Simulation summary

wurtzite AlN, phosphorus-on-nitrogen substitution, charge +4, atom: Al with 4 N at 1.83 to 2.01 Å, 2 Al at 2.55 to 2.56 Å and 1 P at 2.57 Å, 2.6 Å from the defect | HSE06 ΔSCF on r²SCAN geometries (remark: such values missed their lab check, which had only other elements; metastable, as the same atoms form a lower defect; an unsure alignment) | Al 2p core-level binding energy shift from the defect-free crystal: 2.15 eV
B3 AlAs, vacancy on the arsenic sublattice adjacent to a beryllium-on-aluminum substitution, charge +2, atom: Al with 3 As at 2.39 Å, 3.0 Å from the defect | r²SCAN ΔSCF (remark: such values missed their lab check, which had only other elements; one k-point can split like atoms by about 0.3 eV) | Al 2p core-level binding energy shift from the defect-free crystal: 1.15 eV | initial-state term of ΔEB(Al 2p) (defective minus perfect crystal): 1.20 eV | final-state contribution to the Al 2p core-level shift relative to the perfect crystal: -0.05 eV